At the DFT (LDA) level, Zn2SSe (P3m1) shows an E_f of -0.44 eV per atom.
At the DFT (LDA) level, BN (F-43m) shows an E_f of -1.57 eV per atom. In the lab, BN (F-43m) shows a formation enthalpy of -266.1 kJ/mol (cubic (c-BN), 298 K).
At the SevenNet-0 (machine-learned potential) level, La6HgInC2 (P4/mmm) shows an E_f of -0.36 eV per atom.
At the MACE-MPA-0 (machine-learned potential) level, a sheet of Ge3S5Te shows an E_f of -0.13 eV per atom.
According to AM05, NbTa2TiC4 (C2/m) (remark: doubtful: it includes the strain energy of another functional's geometry) has an E_f of -0.73 eV per atom.
According to PET-MAD-S 1.6 (machine-learned potential), PbRbIClBr (Pmmm) has an E_f of -1.49 eV per atom.
At the DFT-PBE level, TaNbC2 (R-3m) shows an E_f of -0.64 eV per atom.
According to DFT-PBE, Ni3CuIn2 (P-6m2) has an E_f of 0.01 eV per atom.
According to PET-OMat-S+D3(BJ) (machine-learned potential), ScMgSe2I (P2/m) has an E_f of -1.16 eV per atom.
At the PET-OMat-S+D3(BJ) (machine-learned potential) level, Zn4Te3S (Cm) shows an E_f of -0.46 eV per atom.
According to vdW-DF, AlCo2Ni (P21/m) (remark: doubtful: it includes the strain energy of another functional's geometry) has an E_f of -0.16 eV per atom.
At the DFT (LDA) level, ZnSiN2 (P3m1) shows an E_f of -1.05 eV per atom.
At the DFT-PBE level, Ho7Ni4In13 (P4/m) shows an E_f of -0.39 eV per atom.
At the DFT (LDA) level, Ag2MgGeTe4 (I-4) (remark: doubtful: it includes the strain energy of another functional's geometry) shows an E_f of -0.19 eV per atom.
According to DFT (LDA), Hg5S3Se2 (R3m) has an E_f of -0.24 eV per atom.
At the PET-OMAD-S (machine-learned potential) level, AlGa3P3Sb (Pmm2) shows an E_f of -0.31 eV per atom.